Computed values

a single Cu adatom at a B-type step on Cu(111) with 50% Sb in the edge row, at every other site was studied in r2SCAN+rVV10 (remark: the adatom is metastable, as it's lower once it enters or rearranges the surface; the added element's arrangement is assumed), where its distance to the nearest Cu atom (at the step's foot) equals 2.39 Å, its Bader charge (at the step's foot) equals 0.05 e and its magnitude of its Hirshfeld spin moment (at the step's foot) equals 0.00 μB.